Compound; Symmetry; Case; Theory; Remark; Result; experimental value
Ba3V2O8; R-3m; (01-12) surface, ending in O over Ba, from the bulk band edges; DFT-HSE06; -; VBM depth below vacuum 6.81 eV; -
BiMg3N; Pm-3m; Al(Mg) center; DFT-HSE06; -; "(1+/0) level relative to the valence band maximum 1.26 eV; donor ionization energy (1+/0) 0.00 eV"; -
orthorhombic lanthanum indate; -; Sn(In) center, at the defect's most favorable μ limit; r²SCAN with HSE06 band edges; further charges may be stable; defect formation enthalpy with the Fermi energy at midgap -0.65 eV; -
Hf0.5Np0.5N; Fm-3m; random alloy; DFT-r2SCAN; -; average volume per atom 13.2 A^3/atom; -
Y4C7; P21/c; (100) surface, ending in C over C (out of YC), Y (out of YC), C, 2 Y, C, C (out of YC), Y (out of YC) and 2 C, from the bulk band edges; DFT-r2SCAN; -; EA 3.04 eV; -
Lu0.375Sc0.625VO4; I41/amd; random alloy; DFT-r2SCAN; -; average volume per atom 12.1 A^3/atom; -
gallium nitride (GaN); -; C(N)-Zn(Ga) complex; DFT-HSE06; -; "association energy (energy cost of separating the pair) for E_F at midgap -0.35 eV; association energy (energy cost of separating the pair) for E_F at the CBM -0.85 eV; association energy (energy cost of separating the pair) for neutral defects 0.80 eV"; -
ordered Hg0.5Zn0.5S(100) slab; Pmc21; top layer HgS, then ZnS, from the bulk band edges; DFT-r2SCAN; -; EA 4.81 eV; -
Ir2Co13(1-21) slab; P-1; top layer Ir2Co13, then Ir2Co13; DFT-r2SCAN; -; electron work function 5.13 eV; -
BSeF; R3m; -; r²SCAN+rVV10; -; "exfoliation energy per unit area 15.9 meV/Å²; energy per atom required to isolate a layer from the bulk 49 meV/atom; E_exf (lower-energy stacking) 16.2 meV/Å²; electrostatic potential step across the monolayer 1.63 eV"; -
Sr7GeN6; Pbcn; N vacancy, site 8d at 0.04 0.4 0.36; DFT-HSE06; further charges may be stable; "(3+/2+) level relative to the valence band maximum 0.50 eV; (3+/2+) level's depth below the conduction band minimum 1.65 eV; (2+/1+) level relative to the valence band maximum 0.82 eV; (2+/1+) level's depth below the conduction band minimum 1.34 eV; (1+/0) level relative to the valence band maximum 2.14 eV; donor ionization energy (1+/0) 0.01 eV"; -
delafossite AgAlO2; R-3m; Ag migration by the interstitial mechanism, charge: 1, path: the easiest that leads in all three directions; r²SCAN on a learned potential's paths; -; activation energy for migration in all three dimensions 5.45 eV; -
Zr3O3N2; Cmcm; Zr(i) center; r²SCAN with HSE06 band edges; further charges may be stable; "number of unpaired spins in charge state +4 0.00; number of unpaired spins in charge state +3 1; number of unpaired spins in charge state +2 0.00; number of unpaired spins in charge state +1 1; number of unpaired spins in charge state 0 0.00"; -
rutile TiO2; P42/mnm; (110) surface, ending in O over Ti2O2, from the bulk band edges; DFT-r2SCAN; -; EA 5.32 eV; TiO2 (rutile, P42/mnm): electron affinity 3.9 eV (approximate)
BaSi7P10; P1; Si vacancy, site 1a at 0.49 0.64 0.52; DFT-HSE06; further charges may be stable; "(2+/0) level relative to the valence band maximum 0.07 eV; (2+/0) level's depth below the conduction band minimum 1.31 eV; (0/2−) level relative to the valence band maximum 1.12 eV; (0/2−) level's depth below the conduction band minimum 0.26 eV"; -
Si2N2O; Cmc21; F on O's site next to interstitial H; DFT-HSE06; the host may rearrange around F_O–H_i(0); spin magnetic moment in the 0 charge state 0 μ_B; -